| crystal | symmetry | case | functional | remark | thermopower S with 1e+18 carriers/cm³ at 600 K [uV/K] | thermopower S with 1e+19 carriers/cm³ at 600 K [uV/K] | thermopower S with 1e+20 carriers/cm³ at 600 K [uV/K] | thermopower S with 1e+21 carriers/cm³ at 600 K [uV/K] |
|---|---|---|---|---|---|---|---|---|
| CaF2 | Pnma | holes | r2SCAN + spin-orbit coupling | The holes are so heavy that they may hop rather than move in bands, which the calculation assumes | 874 | 675 | 477 | 283 |